DFT results

Compound & Case & Theory & Remark & Result \\
\hline
H$_2$O(ads) → OH(ads) + H(ads) on Mo(321) at a CO precoverage of 9.0 nm⁻² & slab cell with a surface area of 1.11 nm² & RPBE//rev-vdW-DF2 & the layer has a lower arrangement that the search missed; the layer rearranges into a higher form than its reference, and a lower one may exist; the search may have missed a lower arrangement of the layer; any barrier to entering the layer is left out & transition-state energy relative to the gas-phase reactant 0.54 eV \\
reaction (CH3)2NNH2* → N(CH3)2* + NH2* on Ru(0001) precovered with 1.9 (MeCp) per nm² & slab cell with a surface area of 1.59 nm² & optB88-vdW//rev-vdW-DF2 & the same calculation in rev-vdW-DF2 missed its lab check on clean surfaces' barriers; any barrier to entering the layer is left out & transition-state energy relative to the gas-phase reactant -1.04 eV \\
reaction Al(CH3)3* → Al(CH3)2* + CH3* on Al-terminated γ-TiAl(110) precovered with 17.5 Al per nm² & slab cell with a surface area of 1.37 nm² & RPBE//rev-vdW-DF2 & - & transition-state energy relative to the gas-phase reactant -0.06 eV; ΔΔE_TS (covered − clean, each vs. gas phase) 0.06 eV \\
SiHCl$_3$* → SiCl$_3$* + H* on I-precovered, Si-terminated tetragonal MoSi$_2$(112) (5.6 I/nm²) & slab cell with a surface area of 1.24 nm² & RPBE//rev-vdW-DF2 & the barrier may be too high, as the path starts above the reactants' lowest state; the surface itself rearranges; the layer rearranges into a higher form than its reference, and a lower one may exist; the search may have missed a lower arrangement of the layer & transition-state energy relative to the gas-phase reactant 3.71 eV; ΔΔE_TS (covered − clean, each vs. gas phase) 2.81 eV \\
reaction Ni(tmeda)Cl2* → NiCl2* + tmeda* on Al/Ni-terminated NiAl(110) precovered with 11.0 H per nm² & 1.64 nm² cell, tmeda: tetramethylethylenediamine & rev-vdW-DF2 & this method missed its lab check on clean surfaces' barriers; any barrier to entering the layer is left out; only an estimate, as no saddle converged & transition-state energy relative to the gas-phase reactant -1.15 eV \\
reaction Rh(C2H4)2(Cp)* → Rh(C2H4)2* + (Cp)* on Rh(111) precovered with 1.9 (Cp) per nm² & slab cell with a surface area of 1.57 nm² & r2SCAN+rVV10//rev-vdW-DF2 & the same calculation in rev-vdW-DF2 missed its lab check on clean surfaces' barriers; the energy of spin polarization is rev-vdW-DF2's; any barrier to entering the layer is left out; only an estimate, as no saddle converged; the slab's lower magnetic state isn't used & transition-state energy relative to the gas-phase reactant -0.42 eV \\
the reaction CH3OH* → CH3O* + H* on Ir(211) precovered with 1.6 acac per nm² & 1.82 nm² cell, acac: acetylacetonate & r2SCAN+rVV10//rev-vdW-DF2 & the same calculation in rev-vdW-DF2 missed its lab check on clean surfaces' barriers; the layer has a lower arrangement that the search missed; the barrier may be too high, as the path starts above the reactants' lowest state; the search may have missed a lower arrangement of the layer; any barrier to entering the layer is left out & transition-state energy relative to the gas-phase reactant -0.30 eV \\
Ta(CH$_3$)$_3$Cl$_2$(ads) → Ta(CH$_2$)(CH$_3$)$_2$Cl$_2$(ads) + H(ads) on TaSi$_2$(10-12) (Si termination, Cl precoverage 7.9 nm⁻²) & slab cell with a surface area of 1.53 nm² & optB88-vdW//rev-vdW-DF2 & the same calculation in rev-vdW-DF2 missed its lab check on clean surfaces' barriers; the surface itself rearranges; counts from the reactant's rearranged layer; the top may be too high, as its layer is in a higher form than the reactant's; may include a further rebuilding of the surface & transition-state energy relative to the gas-phase reactant 1.78 eV \\
Al(CH$_3$)$_2$Cl(ads) → Al(CH$_3$)$_2$(ads) + Cl(ads) on RuAl(100) (Al termination, F precoverage 13.0 nm⁻²) & slab cell with a surface area of 1.07 nm² & RPBE//rev-vdW-DF2 & the layer rearranges into a higher form than its reference, and a lower one may exist; any barrier to entering the layer is left out & transition-state energy relative to the gas-phase reactant 0.19 eV \\
dissociation of adsorbed SiHCl$_3$ into adsorbed SiHCl$_2$ and Cl on the Si-terminated C54-TiSi$_2$(111) surface precovered with 8.8 CH$_3$/nm² & slab cell with a surface area of 1.36 nm² & RPBE//rev-vdW-DF2 & the surface itself rearranges; the layer rearranges into a higher form than its reference, and a lower one may exist; may include a further rebuilding of the surface; a lower path may have been missed & transition-state energy relative to the gas-phase reactant 3.31 eV \\
SiHCl$_3$* dissociating to SiCl$_3$* and H* on δ-Ni$_2$Si(100) (b < a < c), Ni-terminated and precovered with 22.9 Ni/nm² & slab cell with a surface area of 1.05 nm² & r2SCAN+rVV10//rev-vdW-DF2 & the same calculation in rev-vdW-DF2 missed its lab check on clean surfaces' barriers; may include the slab's own magnetism; the saddle is mainly another motion than the bond's breaking & transition-state energy relative to the gas-phase reactant -1.08 eV \\
reaction Co(tmeda)Cl2* → Co(tmeda)Cl* + Cl* on Co/Si-terminated CoSi(100) precovered with 14.1 Si per nm² & 1.56 nm² cell, tmeda: tetramethylethylenediamine & r2SCAN+rVV10//rev-vdW-DF2 & the same calculation in rev-vdW-DF2 missed its lab check on clean surfaces' barriers; the surface itself rearranges; the energy of spin polarization is rev-vdW-DF2's; the slab's lower magnetic state isn't used & transition-state energy relative to the gas-phase reactant -1.38 eV \\